Calculated properties

[GGA-PBEsol] Sc2CBr (R-3m), partner: Mg(0001): work of adhesion to Mg(0001) (PBEsol) = 1.74 J/m2